Computed values

- bare Cu(111) versus α-cristobalite SiO2(101) with 4.9 NH2 per nm², initial uptake of methoxo(methyl)bis(methylcyclopentadienyl)hafnium with no inhibitor, precursor at 10 Pa: transition-state theory on rev-vdW-DF2//r2SCAN+rVV10 (no better than guessing on published processes) (remark: this method missed its lab check on sticking probabilities; first steps on ideal surfaces, not a film's selectivity; the limits are for a further step that takes 1 s or no time; the slab has a lower form; this approach missed its lab check on selectivity; uptake on Cu(111) may be too high) lower limit of log10 of the uptake rate on Cu(111) over that on aminated cristobalite (150 °C) 2.7, lower limit of log10 of the uptake rate on Cu(111) over that on aminated cristobalite (250 °C) 2.3, lower limit of log10 of the uptake rate on Cu(111) over that on aminated cristobalite (350 °C) 2.1, upper limit of log10 of the uptake rate on Cu(111) over that on aminated cristobalite (150 °C) 11.0, upper limit of log10 of the uptake rate on Cu(111) over that on aminated cristobalite (250 °C) 9.0, upper limit of log10 of the uptake rate on Cu(111) over that on aminated cristobalite (350 °C) 7.8